DFT results

compound  symmetry  system  method  remark  result
monoclinic ordered Mg₀.₅Cd₀.₂₅Zn₀.₂₅Se  Cm, no. 8  (010)-oriented surface, 8.3 Å film  DFT (LDA)  -  calculated E_g^dir 2.247 eV
orthorhombic FeCo₅Ga₆  Immm, no. 71  -  MACE-MPA-0 (machine-learned potential)  -  heat of formation -0.26 eV atom⁻¹
monoclinic Ti₃V₂C₅  C2/m, no. 12  (010)-oriented surface, 4.2 Å film  hybrid DFT (HSE06)  -  E_vac − E_F 3.69 eV
cubic ScPtAgZn  F-43m, no. 216  (110)-oriented surface, 6.8 Å film  hybrid DFT (HSE06)  -  E_vac − E_F 4.04 eV
orthorhombic V₅Cu  Cmmm, no. 65  (010)-oriented surface, 12.0 Å film  DFT (r2SCAN)  -  density of states within about 0.2 eV of the Fermi energy 1.488 states/eV per atom
schreibersite (Fe₂NiP)  -  (100)-oriented surface, 8.9 Å film  DFT (LDA)  -  calculated energy gap 0.00 eV
tetragonal Ta₄NbGe₃  I4/mcm, no. 140  -  hybrid DFT (HSE06)  -  density of states within about 0.4 eV of the Fermi energy 0.396 states/eV per atom
tetragonal ThZn₄  I4/mmm, no. 139  -  hybrid DFT (HSE06)  doubtful: it includes the strain energy of another functional's geometry  heat of formation -0.31 eV atom⁻¹